Rb3K2AgSb2 in R-3m
functional: r2SCAN meta-GGA
heat of formation: -0.53 eV per atom

Hf2Ti2CN3 in Pmm2, #25
functional: HSE06 hybrid DFT
remark: doubtful: it includes the strain energy of another functional's geometry
heat of formation: -1.60 eV per atom